Relaxed structures from a DFT study of vanadium (V, which isn't a vacancy) on Mg's site in MgO (Fm-3m)

They can include metastable forms, forms that only their symmetry keeps from distorting, and reference structures, such as a clean host or a free molecule. Many lattices were held, and may come from another functional. Learned potentials proposed many of the starting structures, and made any amorphous part.

A supercell with the defect (79 Mg, 80 O and 1 V atoms, charge +2, net moment 1 μB), relaxed in HSE06:
160
Lattice="4.2038 8.4076 -8.4076 8.4076 8.4076 4.2038 8.4076 -8.4076 4.2038" pbc="T T T"
Mg 4.203 6.281 -6.26
O 6.291 6.317 -6.321
Mg 6.333 8.408 -6.278
O 8.414 2.088 -4.204
Mg 10.463 2.127 -4.204
O 2.102 4.204 -4.204
Mg 4.202 4.199 -4.197
O 6.301 4.205 -4.207
Mg 8.401 4.208 -4.206
O 10.531 4.186 -4.205
O 4.203 6.32 -4.209
Mg 6.309 6.302 -4.197
O 8.406 6.304 -4.211
Mg 10.507 6.315 -4.206
O 6.29 8.408 -4.215
Mg 8.412 8.408 -4.204
O 10.506 8.408 -4.209
O 8.406 10.511 -4.211
Mg 10.507 10.5 -4.206
O 10.531 12.629 -4.206
O 12.612 0 -2.215
Mg 6.306 0 -2.102
O 8.419 0 -2.118
Mg 10.482 0 -2.074
O 2.087 2.091 -2.087
Mg 4.21 2.105 -2.105
O 6.306 2.1 -2.102
Mg 8.401 2.105 -2.098
O 10.524 2.091 -2.117
Mg 12.611 2.126 -2.055
O 14.698 2.091 -2.117
O 4.2 4.202 -2.097
Mg 6.306 4.204 -2.102
O 8.411 4.202 -2.107
Mg 10.506 4.208 -2.1
O 12.61 4.186 -2.123
Mg 14.715 4.208 -2.098
O 6.306 6.307 -2.102
Mg 8.408 6.303 -2.111
O 10.508 6.304 -2.105
Mg 12.61 6.315 -2.099
O 14.71 6.304 -2.101
Mg 6.306 8.408 -2.102
O 8.405 8.408 -2.113
Mg 10.511 8.408 -2.111
O 12.606 8.408 -2.099
Mg 14.704 8.408 -2.104
O 16.825 8.408 -2.085
Mg 8.407 10.512 -2.111
O 10.508 10.512 -2.105
Mg 12.61 10.5 -2.099
O 14.711 10.512 -2.101
Mg 10.506 12.608 -2.1
O 12.61 12.63 -2.123
Mg 14.715 12.608 -2.098
Mg 8.408 8.408 -0.053
Mg 6.314 -2.105 0
O 8.414 -2.103 -0.001
Mg 10.506 -2.105 0.008
V 0 0 -0.001
O 1.988 0 0
Mg 4.257 0 0
O 6.317 0 -0.003
Mg 8.408 0 0.004
O 10.527 0 -0.009
Mg 2.148 2.127 0
O 4.198 2.087 0
Mg 6.315 2.105 0
O 8.414 2.103 -0.001
Mg 10.506 2.105 0.008
O 12.611 2.088 -0.006
Mg 14.717 2.105 0.007
Mg 4.21 4.208 0.002
O 6.31 4.205 0.004
Mg 8.409 4.199 -0.007
O 10.509 4.204 0
Mg 12.61 4.208 0.007
O 14.709 4.202 -0.004
Mg 16.809 4.199 -0.002
Mg 6.302 6.303 -0.007
O 8.408 6.32 0.006
Mg 10.513 6.303 -0.008
O 12.605 6.304 0.001
Mg 14.705 6.303 0
O 16.821 6.32 -0.001
Mg 18.871 6.281 0
O 10.492 8.408 0.009
Mg 12.611 8.408 -0.004
O 14.702 8.408 0.003
Mg 16.763 8.408 0
O 19.031 8.407 0
Mg 10.513 10.513 -0.008
O 12.605 10.511 0.001
Mg 14.705 10.512 0
Mg 12.611 0 0.052
O 4.204 -4.204 2.102
Mg 6.304 -4.2 2.098
O 8.41 -4.222 2.124
Mg 10.513 -4.2 2.1
Mg 4.212 -2.105 2.105
O 6.308 -2.104 2.101
Mg 8.409 -2.093 2.099
O 10.51 -2.104 2.105
Mg 12.611 -2.105 2.111
O 4.194 0 2.085
Mg 6.315 0 2.104
O 8.413 0 2.099
Mg 10.508 0 2.111
O 12.614 0 2.113
Mg 4.212 2.105 2.106
O 6.309 2.104 2.101
Mg 8.409 2.093 2.099
O 10.51 2.104 2.105
Mg 12.611 2.105 2.11
O 14.713 2.1 2.102
O 4.204 4.204 2.102
Mg 6.304 4.2 2.098
O 8.409 4.222 2.123
Mg 10.513 4.2 2.1
O 12.608 4.206 2.107
Mg 14.713 4.204 2.102
O 16.819 4.206 2.097
O 6.321 6.317 2.117
Mg 8.408 6.281 2.055
O 10.495 6.317 2.117
Mg 12.618 6.303 2.098
O 14.713 6.308 2.102
Mg 16.809 6.303 2.105
O 18.932 6.317 2.087
Mg 10.538 8.408 2.073
O 12.6 8.408 2.118
O 8.408 8.407 2.215
O 8.408 -6.505 4.204
O 10.488 -4.222 4.206
Mg 8.408 -4.131 4.204
O 8.407 -2.091 4.204
Mg 10.512 -2.093 4.206
O 12.613 -2.103 4.211
Mg 8.408 0 4.204
O 10.513 0 4.209
Mg 12.607 0 4.204
O 14.729 0 4.215
O 8.408 2.091 4.204
Mg 10.512 2.093 4.206
O 12.613 2.103 4.211
Mg 14.709 2.105 4.197
O 16.816 2.088 4.209
Mg 8.407 4.131 4.204
O 10.488 4.222 4.206
Mg 12.618 4.2 4.206
O 14.718 4.202 4.207
Mg 16.817 4.208 4.197
Mg 10.556 6.281 4.204
O 12.605 6.32 4.204
O 8.407 6.505 4.203
Mg 12.603 -2.105 6.302
Mg 14.685 0 6.277
Mg 12.603 2.105 6.302
O 14.729 2.091 6.321
Mg 16.816 2.127 6.259
